Simulation summary

## GaAl3As4 (R3m, #160)
LDA results
mean atomic volume: 22.3 Å3/atom

## ZnCd4SSe2Te2 (Cm, #8)
Stillinger-Weber (force field) results
mean atomic volume: 28.3 Å3/atom